Simulation summary

formula  symmetry  method  remark  excess enthalpy over a mechanical mixture of P21/c Ba2GeAs2 and P21/c Sr2GeAs2 [meV atom⁻¹]
Ba7SrGe4As8  P1  HSE  doubtful: it includes the strain energy of another functional's geometry  2.094